First-principles data

dissociation of adsorbed Rh(hfac)(CO)2 into adsorbed Rh(hfac)(CO) and adsorbed CO on Rh(111) carrying 10.2 preadsorbed Si atoms per nm², 1.57 nm² cell, hfac: hexafluoroacetylacetonate; harmonic transition-state theory on r2SCAN+rVV10//rev-vdW-DF2 (remark: the same calculation in rev-vdW-DF2 missed its lab check on clean surfaces' barriers; the surface itself rearranges; the barrier may be too high, as the path starts above the reactants' lowest state; the slab's lower magnetic state isn't used; may be too fast, as any rise to the separated fragments isn't counted); log10 of the forward rate constant in s⁻¹ at 200 °C -0.5; log10 of the forward rate constant in s⁻¹ at 300 °C 2.1; log10 of the forward rate constant in s⁻¹ at 400 °C 4.0
the reaction MoH2(EtCp)2* + O* → MoH2(EtCp)* + cyclo[C(CH2CH3)(O)CHCHCHCH]* on Mo(110) precovered with 9.1 O per nm², 1.75 nm² cell; harmonic transition-state theory on rev-vdW-DF2 (remark: this method missed its lab check on clean surfaces' barriers; an adsorbate's ring lies on the surface, and has nearly left its metal; the barrier may be too low, as DFT didn't follow the whole path; DFT didn't follow the whole path; may be too fast, as any rise to the separated fragments isn't counted); log10 k_fwd (s⁻¹ per site, unit coverages) at 200 °C -8.4; log10 k_fwd (s⁻¹ per site, unit coverages) at 300 °C -4.9; log10 k_fwd (s⁻¹ per site, unit coverages) at 400 °C -2.4
the reaction CH3CCH* → CH3CC* + H* on Hf/N-terminated HfN(100); harmonic transition-state theory on rev-vdW-DF2 (remark: this method missed its lab check on barriers); log10 of the forward rate constant in s⁻¹ at 200 °C 5.2; log10 of the forward rate constant in s⁻¹ at 300 °C 6.7; log10 of the forward rate constant in s⁻¹ at 400 °C 7.8; log10 kb (s⁻¹ per site, unit coverages) at 300 °C 5.6; log10 of the fraction of gas-phase collisions with the surface that lead to reaction at 300 °C 0.0
reaction Ir(EtCp)(cod)* + O* → Ir(EtCp)* + cyclo[CH(O)CH2CH2CHCHCH2CH2CH]* on Ir(111) precovered with 5.0 O per nm², 1.61 nm² cell, cod: 1,5-cyclooctadiene; harmonic transition-state theory on RPBE//rev-vdW-DF2 (remark: DFT didn't follow the whole path; may be too fast, as any rise to the separated fragments isn't counted); log10 k_fwd (s⁻¹ per site, unit coverages) at 200 °C -11.6; log10 k_fwd (s⁻¹ per site, unit coverages) at 300 °C -7.1; log10 k_fwd (s⁻¹ per site, unit coverages) at 400 °C -4.0